clean (0001) facet of Ru, reaction HfCp(NMe2)3 → C11H22HfN3* + H* (by C-H scission; HfCp(NMe2)3 = (cyclopentadienyl)tris(dimethylamido)hafnium) at a full inhibitor layer of octylphosphonic acid (bound by OctPO3H2 → PC8H18O3* + ½ H2; 5.7 per nm²), less one molecule per cell,, at a gas pressure of 10 Pa, in a 1.57 nm² simulation cell by transition-state theory on rev-vdW-DF2//r²SCAN+rVV10 (remark: not checked against measurements; from a constrained structure, not a true saddle; the final products' energy is unknown; the inhibitors move aside, over an unknown barrier; the reference layer relaxed to a lower form; with estimated vibrations) => log10 of the net turnover frequency in s⁻¹ at 150 °C, neglecting competing reactions -85.3, log10 of the net turnover frequency in s⁻¹ at 250 °C, neglecting competing reactions -70.3, log10 of the net turnover frequency in s⁻¹ at 350 °C, neglecting competing reactions -60.1
bare Ir(111), reaction MoCl5 → MoCl4* + Cl* at a full inhibitor layer of (dimethylamino)trimethylsilane (bound by SiMe3(NMe2) → SiC5H14N* + ½ H2; 1.9 per nm²), 1.59 nm² cell by rev-vdW-DF2//r²SCAN+rVV10 (remark: not checked against measurements; the inhibitors move aside, over an unknown barrier) => ΔE_r for forming the adsorbed products from the non-interacting reactants -2.13 eV
clean (111) facet of Cu, H2O adsorbed on a full inhibitor layer of octylphosphonic acid (bound by OctPO3H2 → PC8H18O3* + ½ H2; 5.4 per nm²), 1.48 nm² supercell by RPBE//r²SCAN+rVV10 (remark: r2SCAN+rVV10 missed its lab check on layers' densities and losses; includes a rearrangement of the surface) => adsorption energy of the intact molecule, negative when bound 0.90 eV
bare TiN(100), MoO2Cl2 adsorbed on a full inhibitor layer of CF3C2H4SH (bound by CF3C2H4SH → C3H4SF3* + ½ H2; 5.6 per nm²), 1.78 nm² cell, gas at 10 Pa by transition-state theory on rev-vdW-DF2//r²SCAN+rVV10 (remark: not checked against measurements; its electronic state is in doubt; with estimated vibrations) => lg θ_eq for molecular adsorption at 400 °C, with no reactions considered -11.8
a-SiO2 with an OH site density of 4.1 sites/nm², tris(cyclopentadienyl)lanthanum adsorbed on a full inhibitor layer of (dimethylamino)trimethylsilane (bound by SiMe3(NMe2) + H* → SiC3H9* + C2H7N; 2.8 per nm²), 1.45 nm² supercell by ωB97M-V//r²SCAN+rVV10 (remark: not checked against measurements; one patch of a glass that a learned potential made; the slab has a lower form) => adsorption energy of the intact molecule, negative when bound -0.99 eV
a-TiO2 with an OH site density of 4.1 sites/nm², reaction O-[C3H9Si]* + TiCl4 → O-TiCl3* + [C3H9Si]Cl at a full inhibitor layer of (dimethylamino)trimethylsilane (bound by SiMe3(NMe2) + H* → SiC3H9* + C2H7N; 3.4 per nm²), less one molecule per cell,, at a gas pressure of 10 Pa, in a 1.46 nm² simulation cell by transition-state theory on r²SCAN+rVV10 (remark: not checked against measurements; one patch of a glass that a learned potential made; with estimated vibrations) => log10 A (s⁻¹), reaction from the adsorbed state, 250 °C 13.1, log10(k/s⁻¹) from the adsorbed state at 250 °C -0.2
a-HfO2 with an OH site density of 6.7 sites/nm², reaction O-H* + HfCp(NMe2)3 → O-Hf(C5H5)(NMe2)2* + HNMe2 (HfCp(NMe2)3 = (cyclopentadienyl)tris(dimethylamido)hafnium) at a full inhibitor layer of 1-hexyne (bound by BuCCH + OH* → C6H9* + H2O; 5.0 per nm²), at a gas pressure of 10 Pa, in a 1.19 nm² simulation cell by transition-state theory on r²SCAN+rVV10 (remark: not checked against measurements; from a constrained structure, not a true saddle; one patch of a glass that a learned potential made; with estimated vibrations) => E_a(from adsorbed state, 250 °C) in the Arrhenius rate law 7.75 eV, log10 A (s⁻¹), reaction from the adsorbed state, 250 °C 8.1, log10(k/s⁻¹) from the adsorbed state at 250 °C -66.5, log10 γ (γ = reaction probability per collision) at 250 °C -78.9
amorphous WO3 slab with a surface OH density of 4.1 per nm², modeling the native oxide on tungsten, reaction O-H* + MoCl5 → O-MoCl4* + HCl at a full inhibitor layer of trimethoxy(propyl)silane (bound by Si(nPr)(OMe)3 + H* → SiC5H13O2* + CH4O; 2.0 per nm²), less one molecule per cell,, 1.46 nm² supercell by HSE06-D3(BJ)//r²SCAN+rVV10 (remark: not checked against measurements; from a constrained structure, not a true saddle; its electronic state is in doubt; one patch of a glass that a learned potential made) => apparent activation energy relative to the separated reactants -0.08 eV, ΔE‡ (from the adsorbed state) 0.99 eV, inhibitor-induced shift in transition-state energy (inhibited minus uninhibited surface, each at its best site) 0.17 eV
TiC(100) (clean surface), reaction C4H9S* → C4H8 + SH* at a full inhibitor layer of butanethiol (bound by BuSH → C4H9S* + H*; 2.5 per nm²), 1.21 nm² supercell by transition-state theory on rev-vdW-DF2//r²SCAN+rVV10 (remark: r2SCAN+rVV10 missed its lab check on layers' densities and losses; the loss may only thin the layer) => log10 of the net turnover frequency in s⁻¹ at 150 °C, neglecting competing reactions 0.3, log10 of the net turnover frequency in s⁻¹ at 250 °C, neglecting competing reactions 3.0, log10 of the net turnover frequency in s⁻¹ at 350 °C, neglecting competing reactions 4.8, log10 of the net turnover frequency in s⁻¹ at 450 °C, neglecting competing reactions 6.2
amorphous MoO3 with 4.1 OH per nm² (a model of molybdenum's native oxide), reaction O-H* + Mo(MeCp)(CO)2(NO) → O-Mo(CO)2(NO)* + MeCpH (Mo(MeCp)(CO)2(NO) = dicarbonyl(methylcyclopentadienyl)(nitrosyl)molybdenum), 1.46 nm² cell by r²SCAN+rVV10 (remark: one patch of a glass that a learned potential made) => H–C separation at the saddle point for the bond that forms 1.35 angstrom, Mo–O separation at the saddle point for the bond that forms 2.14 angstrom, O–H separation at the saddle point for the bond that breaks 1.26 angstrom, lower bound on the saddle-point imaginary frequency 1123 cm-1
hydroxylated wz-ZnO(0001) slab with a bridging OH surface density of 5.6 nm⁻², reaction [C4H9S]* + MoO2Cl2 → Cl* + [C4H9S]MoO2Cl at a full inhibitor layer of butanethiol (bound by BuSH + OH* → C4H9S* + H2O; 5.5 per nm²), less one molecule per cell,, at a gas pressure of 10 Pa, in a 1.44 nm² simulation cell by transition-state theory on HSE06-D3(BJ)//r²SCAN+rVV10 (remark: not checked against measurements; from a constrained structure, not a true saddle; in the adsorbed product the ligand only bridges to the surface; other bonds change too; the polar slab has an unscreened field; the top may be a constrained point on the way into the layer; with estimated vibrations) => lg(k_rev/s⁻¹), T = 400 °C 5.4
Si0.5Ge0.5(100):OH,H with OH on Si and H on Ge in each dimer, alternating sides along the row, reaction Ge-H* + Ru(EtCp)2 → Ge-Ru(EtCp)* + EtCpH (Ru(EtCp)2 = bis(ethylcyclopentadienyl)ruthenium) at a full inhibitor layer of (dimethylamino)trimethylsilane (bound by SiMe3(NMe2) + H* → SiC3H9* + C2H7N; 3.3 per nm²), at a gas pressure of 10 Pa, in a 1.22 nm² simulation cell by transition-state theory on HSE06-D3(BJ)//r²SCAN+rVV10 (remark: not checked against measurements; a structure isn't fully relaxed; from a constrained structure, not a true saddle; one random arrangement of the alloy; with estimated vibrations) => E_a(from adsorbed state, 250 °C) in the Arrhenius rate law 6.67 eV, log10(k/s⁻¹) from the adsorbed state at 250 °C -50.7, log10 γ (γ = reaction probability per collision) at 250 °C -64.5